ferric selenite (space group P6₃/m), at 600 K by r²SCAN+U => median phonon group velocity (heat-carrying modes, minimum-κ direction) 1.4 km s⁻¹, median relaxation time of heat-carrying phonons along the lowest-κ direction 9.4 ps
AgZnPdF₆ (space group C2/c), at 300 K by r2SCAN => median phonon group velocity (heat-carrying modes, minimum-κ direction) 1.0 km s⁻¹, median relaxation time of heat-carrying phonons along the lowest-κ direction 4.3 ps
gallium tantalate (space group Cmmm), at 300 K by r2SCAN => median phonon group velocity (heat-carrying modes, minimum-κ direction) 2.4 km s⁻¹, median relaxation time of heat-carrying phonons along the lowest-κ direction 5.3 ps
CaGa2S4 (space group Cccm), at 600 K by r2SCAN => median speed of heat-carrying phonons along the highest-κ direction 2.6 km s⁻¹, median τ of heat-carrying phonons along the κ_max direction 2.8 ps
tantalum oxytribromide (space group C2/m), at 300 K by r²SCAN+rVV10 => median speed of heat-carrying phonons along the highest-κ direction 5.0 km s⁻¹, median τ of heat-carrying phonons along the κ_max direction 2.3 ps
SnP2Se3S3 (space group R3), at 600 K by r²SCAN+rVV10 => median phonon group velocity (heat-carrying modes, minimum-κ direction) 1.4 km s⁻¹, median relaxation time of heat-carrying phonons along the lowest-κ direction 16 ps
PdSe2 (space group C2/c), at 600 K by r2SCAN => median phonon group velocity (heat-carrying modes, minimum-κ direction) 1.2 km s⁻¹, median relaxation time of heat-carrying phonons along the lowest-κ direction 10 ps
olivine-type Mg2SiS4 (space group Pnma), at 300 K by r2SCAN => median speed of heat-carrying phonons along the highest-κ direction 2.6 km s⁻¹, median τ of heat-carrying phonons along the κ_max direction 7.1 ps
AlPSe₄ (space group P4̄2c), at 300 K by r²SCAN+rVV10 => median speed of heat-carrying phonons along the highest-κ direction 2.0 km s⁻¹, median τ of heat-carrying phonons along the κ_max direction 3.5 ps
O3-NaScO₂ (space group R3̄m), at 300 K by r2SCAN => median speed of heat-carrying phonons along the highest-κ direction 3.3 km s⁻¹, median τ of heat-carrying phonons along the κ_max direction 2.9 ps
Sr₃Mo₂N₆ (space group Imm2), at 300 K by r2SCAN => median speed of heat-carrying phonons along the highest-κ direction 2.7 km s⁻¹, median τ of heat-carrying phonons along the κ_max direction 7.2 ps
CsNdCdTe₃ (space group Cmcm), at 300 K by r²SCAN+rVV10 => median phonon group velocity (heat-carrying modes, minimum-κ direction) 0.73 km s⁻¹, median relaxation time of heat-carrying phonons along the lowest-κ direction 14 ps